DFT results

amorphous TiO₂ with 4.1 OH/nm², reaction [C5H7O2]* + Hf(NMe2)4 → NMe2* + [C5H7O2]Hf(NMe2)3* (Hf(NMe2)4 = tetrakis(dimethylamido)hafnium) at a full inhibitor layer of acetylacetone (enol) (bound by Hacac + OH* → C5H7O2* + H2O; 2.0 per nm²), less one molecule per cell,, 1.46 nm² supercell by HSE06-D3(BJ)//r²SCAN+rVV10 (remark: not checked against measurements; one patch of a glass that a learned potential made) → ΔE, separated reactants → adsorbed products -1.41 eV
Pd5ZnP (space group P4/mmm) by TASK (remark: not checked against measurements) → areal ballistic conductance for transport normal to the (001) plane 0.540 ×10¹⁵ S/m², areal ballistic conductance for transport normal to the (100) plane 0.415 ×10¹⁵ S/m², areal ballistic conductance for transport normal to the (110) plane 0.455 ×10¹⁵ S/m², areal ballistic conductance for transport normal to the (101) plane 0.481 ×10¹⁵ S/m², areal ballistic conductance for transport normal to the (111) plane 0.482 ×10¹⁵ S/m², orientation-averaged ballistic conductance per unit area 0.488 ×10¹⁵ S/m²
reaction Pt(CH3)2(CO)2(g) + 1/2 Si2H6(g) → PtSi(s) + 2 CO(g) + 3/2 H2(g) + 2 CH3(g) by ωB97M(2) with measured sublimation enthalpies and rev-vdW-DF2's formation energy of the solid (remark: the same calculation in ωB97M-V missed its lab check) → enthalpy change of the reaction at 298 K 1.76 eV
gaseous InCl(PH3), name: chloro(phosphine)indium by ωB97M-V//ωB97X-D3(BJ) → ΔE_relax (cation, neutral geometry → cation geometry) -0.62 eV, energy of the optimised anion relative to the vertically formed anion -0.12 eV
OH-terminated a-Al₂O₃ (7.2 groups/nm²) following O–H* + Mo[N(CH3)2]4(g) → O–Mo[N(CH3)2]3* + HN(CH3)2(g), reaction Mo(NMe2)3* + H2 → MoH(NMe2)2* + HNMe2, 1.11 nm² supercell by optB88-vdW//r²SCAN+rVV10 (remark: not checked against measurements; a structure isn't fully relaxed; one patch of a glass that a learned potential made; the path was followed in a higher electronic state; the precursor's own reaction is doubtful; the slab has a lower form) → ΔE, separated reactants → adsorbed products -0.31 eV
gas-phase dissociative electron attachment e⁻ + Nb(vinyl)F4 → Nb(vinyl)F3 + F⁻ by r²SCAN-D4//ωB97X-D3(BJ) (remark: not checked against measurements) → thermochemical reaction threshold ΔE(0 K) 2.17 eV
gas-phase reaction Zr(NMe2) → Zr + NMe2 by ωB97M-V//PBE0-D3(BJ) (remark: not checked against measurements; a ground state's spin is unsure; spin-orbit coupling is treated only roughly) → BDE at 298 K 328.4 kJ/mol, Gibbs free energy of reaction at 298 K and 1 bar 289 kJ/mol, Gibbs free energy of reaction at 500 K and 1 bar 262 kJ/mol, Gibbs free energy of reaction at 700 K and 1 bar 234 kJ/mol
amorphous InGaZnO_x (In/Ga/Zn molar ratio 2/1/1), O atom (bonded to 1 In and 3 Ga; 2.77 Å from the defect) at an O vacancy holding one H (charge +1; as H on metal; the missing O was bonded to 2 Ga and 1 Zn; nearest metals Ga at 1.9 Å, Zn at 1.9 Å, Ga at 2.4 Å, Ga at 2.4 Å and Ga at 3.4 Å) by HSE06 on r²SCAN geometries (remark: such values missed their lab check; a learned potential made the glass) → nuclear quadrupole coupling constant C_Q of ¹⁷O 2.15 MHz